With DFT (r2SCAN), we obtain for NbSn2 (space group No. 70) (-0.8% biaxial strain in the (001) plane) a largest Sn–ligand distance in the first coordination shell of 3.631 Å and an out-of-plane strain ε_⊥ for the (001) orientation of 0.535 %.
With hybrid DFT (HSE06), we obtain for β-SnS (space group No. 63) a largest Sn–ligand distance in the first coordination shell of 2.903 Å.
With DFT (r2SCAN), we obtain for Ta2SnSe4 (space group No. 44) (+1.2% biaxial strain in the (100) plane) a largest Sn–ligand distance in the first coordination shell of 3.443 Å and an out-of-plane strain ε_⊥ for the (100) orientation of -0.375 %.
Calculations on ordered Sn0.25Ge0.75S (space group No. 47) (at 1 GPa) with DFT (r2SCAN) yield a largest Sn–ligand distance in the first coordination shell of 2.814 Å and a relative change in volume ΔV/V_0 of -1.464 %.
With DFT (r2SCAN), we obtain for ordered PbGe0.75Sn0.25 (space group No. 35) (+2% biaxial strain in the (100) plane) a largest Sn–ligand distance in the first coordination shell of 2.933 Å and an out-of-plane strain ε_⊥ for the (100) orientation of -2.244 %.
With hybrid DFT (HSE06), we obtain for Sn2Te3 (space group P1) (+0.5% biaxial strain in the (001) plane) a largest Sn–ligand distance in the first coordination shell of 3.801 Å and an out-of-plane strain ε_⊥ for the (001) orientation of -0.182 %.
With HSE06+D3, we obtain for SnO (space group No. 64) (at 4 GPa) a largest Sn–ligand distance in the first coordination shell of 2.378 Å and a relative change in volume ΔV/V_0 of -11.06 %.
With DFT (r2SCAN), we obtain for PdSn (space group Pnma) (-0.8% uniaxial strain along [010]) a largest Sn–ligand distance in the first coordination shell of 2.822 Å and an average strain perpendicular to the loading direction of 0.377 %.